Calculated properties

interstitial H atom near the interface of an Al2O3 layer on Si(001), depth 7.9 Å into Si measured from interface 2, the lower Si(001) face facing Al2O3, 2 Si bonding partners at charge +1, 1 Si at charge -1 by DFT-HSE06 (remark: one site in one model) => shortest bond length of the H atom, to Si, charge state -1 1.720 Å, net atomic charge on the H atom from IAO population analysis, charge state -1 -0.24 e